compound; case; functional; remark; result
electron-impact dissociative attachment of Si(SiH3)F2 gas forming Si(SiH3)F and F⁻; -; PBE0-D3(BJ)//ωB97X-D3(BJ); not checked against measurements; thermochemical onset at 0 K 2.19 eV
interstitial Sn in amorphous AlN; averaged over the lowest-energy site in each cell; HSE06 on r2SCAN geometries; "not checked against measurements; a learned potential made the glass"; "E(2+/+) - E_VBM 1.65 eV; E(+/0) - E_VBM 1.93 eV"
amorphous In-Ga-Zn oxide (In:Ga:Zn = 1:1:4); "O atom (bonded to 1 In and 2 Zn; to 1 In and 3 Zn without the defect; 3.51 Å from the defect) at interstitial H (charge +1; as a hydroxyl; nearest metals Zn at 2.5 Å, In at 2.6 Å, Ga at 2.7 Å, In at 2.8 Å and Zn at 2.9 Å)"; HSE06 on r2SCAN geometries; "such values missed their lab check; a learned potential made the glass"; electric quadrupole coupling constant C_Q of the O-17 nucleus 3.56 MHz
first intermediate in the aqueous cleavage of the Si-O bond of Si(OSiH3)2(NH2)-OSiH3 (a cluster model of silicon oxynitride) by HF with H3O⁺; "3 further explicit waters, etchant at 1 mol/L, its parts already together, associative path; at this point: adduct"; ωB97M-V/SMD//B3LYP-D4; -; "Wiberg bond order (WBO) of the silicon–oxygen bond to the leaving group 0.68; IAO atomic charge at the Si centre 1.89 e; IAO atomic charge on the departing O atom -1.00 e; Si–F Wiberg index for the newly created bond 0.48"
hcp-Ru(0001)/bcc-Mo(001) interface; bottom-to-top order, 5:3 surface-cell match, maximum strain 2.6%, 14° twist between close-packed rows of successive crystals; r2SCAN + Landauer transport; "this method missed its lab check; an idealized interface; it has moments that may be an artifact; a lower structure may exist"; "RA product 1.07 fΩ m²; mean electron reflectance for upward incidence from the lower Ru 67.1 %; mean probability of electron backscattering into the upper Mo for incidence from that side 53.8 %; Landauer conductance per unit cross-sectional area 0.5656 ×10¹⁵ S/m²"
oxidation by aqueous H2O2 of the Si–Si bond in silicon modeled as a Si(OH)F2–SiH3 cluster; 3 more waters included explicitly, 1 mol dm⁻³ etchant, oxidation proceeds stepwise; ωB97M-V/C-PCM//B3LYP-D4; this method missed its lab check; "G(reactant complex) − G(separated reactants) at 25 °C 19.3 kJ/mol; free energy of the adduct intermediate relative to the isolated reactants at 25 °C 54.7 kJ/mol; relative Gibbs energy of TS2 at 25 °C (forming Si-O, breaking Si-Si and O-O, transferring H, separated reactants = 0) 83.2 kJ/mol; Gibbs free energy change from the separated reactants to the product complex at 25 °C -526.2 kJ/mol"
pseudomorphic Zn on bare ZrN(100); 1 monolayer; r2SCAN+rVV10; -; "surface work function 4.40 eV; closest film–substrate contact to N, first film layer 2.24 Å; q_Bader per atom (first layer) -0.14 e; surface-layer spin moment per atom, magnitude, from Hirshfeld analysis 0.00 μB"
host In-O bond close to the interface of an amorphous Al2O3 film on amorphous InGaZn4O7; 2.0 Å into the amorphous InGaZn4O7 from interface 2, total charge 0, reaction: among the atoms of In-O + HF, a step that breaks In-O, Zn-F, Zn-O, Zn-O, O-H and Al-O and forms In-F, Zn-O, Zn-O, Zn-F, O-Al, Al-O and O-H; r²SCAN; "one path at one site in one model; not checked against measurements"; energy change of the reaction (products minus reactants) -0.53 eV
first transition state in SiCN etching by aqueous HF with H3O⁺, modeled as Si-N bond breaking in the Si(OH)3-N(CH3)2 cluster; "3 further explicit waters, etchant at 1 mol/L, its parts already together, associative path; at this point: Si-F forms and H transfer"; B3LYP-D4/C-PCM; -; "Si–N_LG distance (LG: leaving group) 1.884 Å; imaginary frequency (absolute value) 216 cm⁻¹; Si-F distance (forming bond) 2.333 Å; angle between the forming bond and the leaving-group bond 173 degrees"
low-density amorphous InGaZnO4 (4.75 g/cm³); O atom (bonded to 1 Ga and 2 Zn at 1.86 to 1.96 Å), pristine structure from quench run 2; HSE06 on r2SCAN geometries; "such values missed their lab check; a learned potential made the glass"; electric quadrupole coupling constant C_Q of the O-17 nucleus 4.60 MHz
amorphous HfO2 with 6.7 OH per nm²; reaction O-H* + hexyne → O-(hexyne·H)* (hexyne = 3-hexyne), 1.19 nm² cell, gas at 10 Pa; transition-state theory on HSE06-D3(BJ)//r2SCAN+rVV10; "r2SCAN+rVV10 missed its lab check on sticking probabilities; a lower path may exist; one patch of a glass that a learned potential made"; "log10 of the net rate per site in s⁻¹ at 150 °C, ignoring competing reactions -12.6; log10 of the net rate per site in s⁻¹ at 250 °C, ignoring competing reactions -10.6; log10 of the net rate per site in s⁻¹ at 350 °C, ignoring competing reactions -9.2; log10 of the net rate per site in s⁻¹ at 450 °C, ignoring competing reactions -8.2"
aqueous conversion of [Y(C2H3O2)(H2O)6]²⁺ (dodecahedral, singlet, ligand bound by 2 carboxyl O) to [Y(C2H3O2)(H2O)8]²⁺ (tricapped trigonal prismatic, singlet, ligand bound by 1 carboxyl O); "balanced by liquid water; ligand, in any protonation state: acetate"; PBE0-D3(BJ)/SMD//B3LYP-D4 with no outer waters; not checked against measurements; standard ΔG at 25 °C 22.7 kJ/mol